| compound | functional | remark | result |
|---|---|---|---|
| Mo(110) on ThO2(111) (fluorite structure) | r2SCAN+rVV10 | this method failed a lab check: a work of adhesion's change between two substrates | work of separation 1.55 J/m²; work of adhesion (at most twice the metal's surface energy) 1.55 J/m²; contact angle 123 degrees |
| Pnma Nb2C (100) covered by Fm-3m Al (110), coincidence cell 4 | r2SCAN+rVV10 | - | work of separation 3.92 J/m²; shortest distance across 2.04 Å; contact potential 0.656 eV |